## InGaZnO$_{4}$ (amorphous), Ga atom (bonded to 4 O; 3.37 Å from the defect) (the lower in coupling of 2 such) at interstitial H (charge -1; as a hydroxyl; nearest metals Ga at 2.5 Å, Ga at 2.5 Å, Zn at 2.6 Å, Zn at 3.0 Å and In at 3.3 Å)
HSE06 on r2SCAN geometries results
remark: such values missed their lab check; a learned potential made the glass; it may ionize in a larger cell; metals trap two of the electrons, and in HSE06 such forms are almost never as stable as charge +1; includes a lasting rearrangement of the glass
gallium-71 quadrupolar coupling C_Q: -23.1 MHz